formula	space group	method	remark	hole mass (harmonic mean over directions) [m_e]
trigonal Cd$_2$Hg$_3$PbS$_3$Se$_3$	P31m, No. 157	r²SCAN	doubtful	1.389